DFT results

We ran HSE on CRh3Sc [No. 221] and found that its calculated band gap is 0.00 eV.
When Si3Sn [No. 8] is calculated with GFN1-xTB (tight binding) (remark: without LO-TO splitting), the top optical phonon is 477 cm-1.
When MoNi4 [No. 87] is calculated with r2SCAN+rVV10, the energy of formation is -0.04 eV/atom.
We ran r²SCAN on Ca3Mg2Cu2P4 [P-3m1] and found that its elastic constant C13 is 32.65 GPa, its elastic constant C33 is 108.8 GPa, its elastic constant C44 is 47.42 GPa, its Poisson's ratio (Hill average) is 0.208, its longitudinal speed of sound in a polycrystal is 6.566 km/s and its transverse speed of sound in a polycrystal is 3.987 km/s.
When LaZrGe [P4/nmm] is calculated with PET-OMat-S (machine-learned potential), the bulk modulus is 55 GPa.
We ran r2SCAN+rVV10 on AgCdHfPd [No. 216] and found that its volume is 17.7 Å³/atom.
When Ag3In2PdZr2 [No. 115] is calculated with SCAN+rVV10, the density of states within about 0.2 eV of the Fermi level is 0.253 states/eV per atom.
When F2IK [No. 194] (+3% biaxial strain in the (10-10) plane, other dimensions held) is calculated with r²SCAN, the lowest optical phonon at the zone centre (negative if imaginary) is -25.27 cm⁻¹.